According to r2SCAN+rVV10, a surface Ir atom (bonded to 9 Ir, and to Si of the adsorbate; 0.1 Å above the adsorbate-free surface's top heavy atom) beside intact adsorbed SiHCl3 on adsorbate-free Ir(111) (coverage 0.98 × 10¹⁴ cm⁻²) (remark: partly dissociated, with a bond stretched by over 18%; at best metastable, as a reacted form is lower) has a minimum bond distance r_min(Ir–Ir) of 2.70 Å, a maximum bond distance r_max(Ir–Ir) of 2.78 Å and an Ir(surface)-Si(adsorbate) bond distance of 2.30 Å.